DFT results

HgZn38PtTe40 (space group Pm, #6) by r2SCAN+rVV10 (remark: the magnetic order is undecided) → largest local moment 0.47 μB, lowest energy among non-FM spin configurations, referenced to FM -2 meV per magnetic atom
AlNbSe2I5 (space group C2/m, #12), H at an interstitial site by r2SCAN+rVV10, against HSE06's band edges → E_C − E_D 1.69 eV, acceptor ionization energy ΔE_A from the valence band edge 0.29 eV, ionisation energy of the defect's deepest level with respect to the closer band edge 0.29 eV, formation energy of H_i⁺ at the VBM relative to H2 gas 1.38 eV
Sr3Ge2 (space group P4/mbm) by DFT-r2SCAN → bulk elastic modulus 33 GPa
ilmenite-type cadmium metatitanate, O-site vacancy by the study of a defect in HSE06 (on r2SCAN's structures) → HSE06 donor charge transition level below the conduction band minimum 1.54 eV, depth of the deepest anion vacancy level from the nearest band edge (HSE06) 1.54 eV
(001) WNi5Cu3 surface (space group Amm2, #38) by DFT-r2SCAN → r2SCAN E_ads(H2O, molecular) -0.35 eV
(210) Os2FeSb surface (space group Fm-3m, #225) by DFT-r2SCAN → electron work function 4.7 eV
neodymium orthotantalate (NdTaO4) (space group Pbca, #61) by DFT-HSE06 (remark: 4f levels left out) → computed band gap E_g 6.0 eV
Y6Hf12Ga4N9 (space group C2/m, #12) by DFT-r2SCAN → modulus of rigidity 105 GPa, Young's modulus E 257 GPa
lead palladium oxide (PbPdO2) (space group Imma, #74) by r2SCAN+rVV10 → modulus of rigidity 20 GPa, Young's modulus E 56 GPa
Mn3Ru5OsSn3 (space group P3m1, #156) by DFT-r2SCAN → crystal density 11.25 g/cc, cohesive energy 5.08 eV per atom, DOS(E_F) 0.591 per eV per atom
AlB2-type magnesium diboride by DFT-r2SCAN → crystal density 2.66 g/cc, E_compound − E_competing phases -29 meV per atom, cohesive energy 4.88 eV per atom, DOS(E_F) 0.22 per eV per atom [experiment: density 2.62 g/cm³ (theoretical (X-ray) density), cohesive energy 323.3 kcal/mol, or 4.673 eV per atom (derived from formation enthalpy at 298 K)]
ThAl4C4 (space group P2/m) by DFT-r2SCAN → bulk elastic modulus 141 GPa
CaNiGa3 (space group I4mm) by DFT-r2SCAN → computed band gap E_g 0.0 eV
Ge7As6 (space group C2/m, #12) by DFT-HSE06 → computed smallest valence-to-conduction band separation at the same k-point 1.65 eV, computed E_g^SOC 1.59 eV
TaSi4N7 (space group P63mc) by DFT-HSE06 → E_f -1.0 eV per atom
Y2Sc2SnSiO (space group C2/m, #12) by DFT-r2SCAN → E_f -1.5 eV per atom
ordered RuTe1.625S0.375 (space group R3, #146) by DFT-HSE06 → computed band gap E_g 0.8 eV
ordered Zr0.8Ti0.2C (space group R-3m, #166) by DFT-r2SCAN → modulus of rigidity 170 GPa, Young's modulus E 410 GPa
(11-22) KZnBe3AsTe3 surface (space group P3m1, #156) by DFT-r2SCAN → surface energy σ 0.4 J m-2
Co4Ni15OsPt20 (space group I4/m, #87) by DFT-PBEsol → E_f -0.1 eV per atom
Y5AgSe8 (space group C2/m, #12) by DFT-r2SCAN → mean atomic volume 27 Å^3/atom
iron monoboride (FeB) (space group Pnma, #62) by DFT-PBEsol → crystal density 7.18 g/cc, E_compound − E_competing phases -60 meV per atom, DOS(E_F) 0.82 per eV per atom [experiment: density 6.73 g/cm³ (orthorhombic)]
(0001) CsScHf3N5 surface (space group R3m, #160) by DFT-r2SCAN → surface energy σ 1.1 J m-2
Mg3Se2S (space group Immm, #71) by r2SCAN+rVV10 → crystal density 3.78 g/cc, E_compound − E_competing phases 11 meV per atom, cohesive energy 3.85 eV per atom
K2PbHgS4 (space group I-42m) by r2SCAN+rVV10 → E_f -0.8 eV per atom
(11-20) LaFe3Pt2 surface (space group P6/mmm, #191) by DFT-r2SCAN → electron work function 3.7 eV
Rb2CaHgF6 (space group R3, #146) by DFT-r2SCAN → E_f -2.9 eV per atom
ordered AuIn0.5Al0.5S2 (space group I-42m, #121) by r2SCAN+rVV10 → magnetic moment per atom 0.0 Bohr magnetons per atom
Na3Sr2TaO6 (space group Fddd), (103) surface by DFT-r2SCAN → r2SCAN E_ads(H2, molecular) -0.10 eV
K3BiO3 (space group I-43m) by DFT-r2SCAN → crystal density 4.07 g/cc, E_compound − E_competing phases -86 meV per atom, cohesive energy 3.43 eV per atom
Pr2SnS5 (space group Pbam, #55) by DFT-r2SCAN → modulus of rigidity 34 GPa, Young's modulus E 89 GPa
Al4B6O15 (space group P2_1, #4) by r2SCAN+rVV10 → mean atomic volume 9 Å^3/atom